Calculated properties

* AlTi₂C MAX phase [P6₃/mmc, no. 194], Ru_Ti, 1 in every 16 substituted: DFT-r2SCAN density of states within about 0.4 eV of the Fermi level 0.428 states/eV per atom